Computed values

Ga-on-In substitutional defect near the amorphous HfO2/amorphous In2O3 heterointerface, distance from interface 1 into the amorphous In2O3: 3.1 Å
functional: HSE06
remark: one site in one model; the glass itself may hold the carrier; this method missed its lab check
Et − Ev (+2/0), a-In2O3: 1.61 eV